## ZrVW<sub>2</sub>N<sub>2</sub> (Amm2, No. 38)
r2SCAN+SOC results
electronic DOS in a window of about ±0.2 eV centered on the Fermi energy: 0.556 states/eV per atom